RbKPtF6 in P312 | SOGGA (remark: without LO-TO splitting) | highest-frequency Γ mode without LO–TO splitting: 580 cm⁻¹
Al3P2As in #156 | PET-OMat-S (machine-learned potential) (remark: without LO-TO splitting) | highest-frequency Γ mode without LO–TO splitting: 427 cm⁻¹